With PET-OMat-S (machine-learned potential), we obtain for the Sc₂ZrN₃(101̄0) surface in No. 164 (5.5-Å-thick slab) a surface energy per unit area of 2.4 J m-2.

Calculations on the (11-20) surface of RbK5P2 in P3m1 (14.1 Å film) with vdW-DF-cx (remark: doubtful: it includes the strain energy of another functional's geometry) yield a surface energy per unit area of 0.4 J m-2.

Calculations on the Sc₅Al₃(1 0 0) surface in No. 139 (6.5-Å-thick slab) with PBEsol yield a surface energy per unit area of 1.4 J m-2.

With PBEsol, we obtain for the Pt₆Ag₅(1 0 0) surface in No. 12 (14.7-Å-thick slab) a surface energy per unit area of 2.0 J m-2.

With HSE06, we obtain for the (10-10) surface of Y4PdAg2Ga in R-3m (4.3 Å film) (remark: doubtful: it includes the strain energy of another functional's geometry) a surface energy per unit area of 1.2 J m-2.

With MACE-MPA-0 (machine-learned potential), we obtain for the Mg₃Y₃IrPt₂(101̄0) surface in No. 189 (18.9-Å-thick slab) a surface energy per unit area of 1.1 J m-2.

Calculations on the ZrIrAs(101̄0) surface in No. 189 (22.7-Å-thick slab) with r²SCAN (remark: doubtful: it includes the strain energy of another functional's geometry) yield a surface energy per unit area of 1.7 J m-2.

With PET-OMat-S (machine-learned potential), we obtain for the Nb₅TiC₆(0 1 0) surface in No. 12 (14.1-Å-thick slab) a surface energy per unit area of 2.9 J m-2.

Calculations on the BaAg₄As₂(0 0 1) surface in No. 136 (6.4-Å-thick slab) with HISS (remark: doubtful: it includes the strain energy of another functional's geometry) yield a surface energy per unit area of 0.7 J m-2.

Calculations on the Rb₂K₂CdP₂(112̄0) surface in No. 166 (14.5-Å-thick slab) with SG4 (remark: doubtful: it includes the strain energy of another functional's geometry) yield a surface energy per unit area of 0.2 J m-2.

Calculations on the Rh₄CoNi₅(1 1 0) surface in No. 12 (10.5-Å-thick slab) with PBEsol yield a surface energy per unit area of 2.8 J m-2.

Calculations on the V₉Ir(1 1 0) surface in No. 12 (7.9-Å-thick slab) with r²SCAN+SOC yield a surface energy per unit area of 3.1 J m-2.